r²SCAN gives Cu4GdLi in F-43m, no. 216 a mean atomic volume of 15.0 Å3/atom.
r²SCAN predicts that C2Ho2Mo in P42/mnm, no. 136 has a mean atomic volume of 15.9 Å3/atom.
r²SCAN predicts that AlBBe in F-43m, no. 216 has a mean atomic volume of 10.1 Å3/atom.
HSE06+D3 predicts that AsSeO4F3 in P212121 has a mean atomic volume of 13.7 Å3/atom.
r²SCAN gives CrO6ScTe in P321, no. 150 a mean atomic volume of 11.1 Å3/atom.
r2SCAN+U+rVV10 predicts that Ni4O12Sb3Sc in P1, no. 1 has a mean atomic volume of 10.9 Å3/atom.
r2SCAN+rVV10 gives Zn4Se3S in I-42m a mean atomic volume of 21.6 Å3/atom.
r²SCAN gives AlC2Nb2Ti in P63/mmc, no. 194 a mean atomic volume of 13.1 Å3/atom.